Al6Co5Rh (P4/mmm) / LDA (remark: doubtful) / density of states within about 0.4 eV of the Fermi level 0.407 states/eV per atom
hcp Cd, -1.5% (10-10) biaxial strain / PBEsol (remark: doubtful) / energy relative to the unstrained cell 4.574 meV/atom
VPtS4 (P2/m) / PBE+D3(BJ) / density of states within about 0.2 eV of the Fermi level 0.422 states/eV per atom / spin polarisation near the Fermi level 75.19 % / shear modulus (Hill average) 32.00 GPa / Young's modulus (Hill average) 80.12 GPa / largest spin moment on one atom 1.026 μB / Poisson's ratio (Hill average) 0.252
chalcopyrite InLiS2 / PET-OMat-S+D3(BJ) (machine-learned potential) / shear modulus (Hill average) 16.88 GPa / Young's modulus (Hill average) 44.66 GPa / elastic constant C11 52.94 GPa / elastic constant C12 33.54 GPa / elastic constant C13 36.91 GPa / elastic constant C33 59.06 GPa
TaNb3O8 (Cmmm) / SevenNet-0 (machine-learned potential) / lowest optical phonon at the zone centre (negative if imaginary) 63.62 cm⁻¹
AlGa2Sb3 (P3m1), +0.8% (0001) biaxial strain / PBE / volume 30.5 Å³ per atom
Cs4ClBr3 (Cmmm), -1.5% biaxial strain in the (001) plane / PBE / mean electron mass 0.33 electron masses
Sn6Ge2SSe5Te2 (Pm) / GLLB-SC / hole mass (harmonic mean over directions) 0.535 m_e
BaCuGaP2 (I-4m2), +0.5% uniaxial strain along [100] / PBEsol / volume 19.8 Å³ per atom
Ti4BiCa2LiO12 (I4/mmm), at p = 4 GPa / LDA / lattice constant a 5.362 Å / lattice constant c 15.16 Å / density 5.178 g/cm³ / mean distance to the nearest neighbour 2.044 Å / mean distance from the Bi site to its 12 nearest neighbours 2.674 Å
tetragonal HfSrO3 (I4/mcm), +3% (001) biaxial strain / HSE06@PBE / computed band gap 5.70 eV [observed: unstrained HfSrO3 (cubic perovskite, Pm-3m): band gap 6.1 eV]
V4SSeTe6 (P3m1) / rev-vdW-DF2 / energy of formation -0.43 eV per atom
Nb3VN4 (R-3m) / PET-OMat-S (machine-learned potential) / volume 10.5 Å³ per atom
SnSi5C3Ge3 (Pm) / r2SCAN / density of states within about 0.4 eV of the Fermi level 0.206 states/eV per atom
CsCl-type RbBr (Pm-3m), +1.5% uniaxial strain along [110] / PBE / lowest optical phonon at the zone centre (negative if imaginary) 55.16 cm⁻¹
SiGe7 (Pmm2) / r2SCAN / energy of formation 0.00 eV per atom
KLaHf2O6 (Amm2), started as Cm / PBE / volume 14.1 Å³ per atom
Pb3PtP2 (P1) / PET-OMat-S (machine-learned potential) / volume 26.5 Å³ per atom
AlGaO3 (Cm), -0.8% (001) biaxial strain / PBE / hole mass (harmonic mean over directions) 3.687 m_e / energy relative to the unstrained cell 1.596 meV/atom / mean in-plane stress, positive in tension -2.790 GPa
NiO (P4_2/mmc), uniaxial strain ε = -2% along [100] / LDA / energy relative to the unstrained cell 2.887 meV/atom / uniaxial stress, positive in tension -5.007 GPa
Ga5InAs6 (R3) / HSE06@PBE / computed smallest direct gap 0.927 eV
CuRh (R-3m) / PBEsol (remark: doubtful: it includes the strain energy of another functional's geometry) / energy of formation 0.09 eV per atom
ScIn3O6 (R3) / PBE / mean electron mass 0.27 electron masses
CoMn3Si4 (R3), uniaxial strain ε = -3% along [0001] / vdW-DF-cx / density of states within about 0.2 eV of the Fermi level 0.707 states/eV per atom / spin polarisation near the Fermi level -3.58 % / largest spin moment on one atom 0.460 μB
TiHfC2 (P4/mmm) / r2SCAN / bulk modulus 252 GPa
ScLuSi2Se7 (C2), at p = 8 GPa / r2SCAN / mean electron mass 0.49 electron masses
Ta6CN2 (P312) / PET-OMAD-S (machine-learned potential) / bulk modulus 264 GPa
NbTaHfSi6 (P2) / MACE-MPA-0 (machine-learned potential) / shear modulus (Hill average) 122.9 GPa / Young's modulus (Hill average) 309.0 GPa / Poisson's ratio (Hill average) 0.257 / longitudinal speed of sound in a polycrystal 7.028 km/s / transverse speed of sound in a polycrystal 4.020 km/s / elastic Debye temperature 538.5 K
SiGe (Pmma), at 6 GPa / GFN1-xTB (tight binding) / computed band gap 0.00 eV [observed: Si0.5Ge0.5 (alloy, amorphous): optical gap 1.45 eV (film, hydrogenated a-Si,Ge:H, about 50 at.% Ge, glow discharge, Tauc plot)]
Ni4NdCsAs4 (C2/m) / PBEsol / volume 18.7 Å³ per atom
W2NbS5Se, 2D sheet, uniaxial Δa/a0 = -1.5%, with a the shortest lattice vector / PET-OMat-S (machine-learned potential) / energy relative to the unstrained cell 2.466 meV/atom / uniaxial stress, positive in tension -1.705 N/m
B2 RuTi / SCAN / density of states within about 0.2 eV of the Fermi level 0.222 states/eV per atom / mean Fermi velocity 6.665 10⁵ m/s